Calculated properties

tetragonal AgZnSbO4 in I-4 / HSE06 / electron band mass 0.35 m0
Au4S4IBr3 in P1 / HSE06+D3(BJ) / electron band mass 0.40 m0
trigonal Ba3Hf2PbO9 in P-3m1 / PBEsol / electron band mass 0.55 m0
monoclinic Na3Bi2SbTe6 in C2/m / r2SCAN / electron band mass 0.16 m0